HSE06 predicts that the V(Zn)-Sn(Ga) associate in ZnGaInO4 in P2/m (Ga and Zn ordered in rows, charge 0, spin 1/2, about C1 symmetry, nucleus: O with 1 Zn at 2.01 Å and 3 In at 2.14 to 2.18 Å, 2.72 Å from the atom with the most spin) (remark: this charge is never the stable one) has a ¹⁷O A_iso of -4.27 MHz, an A_dip(¹⁷O) (A∥ = A_iso + 2A_dip) of -11.2 MHz, an integrated spin magnetization in the atom's Voronoi volume of 0.061 electrons, a site-projected net spin of s character (PAW sphere) of 0.001 electrons and a site-projected net spin of p character (PAW sphere) of 0.057 electrons.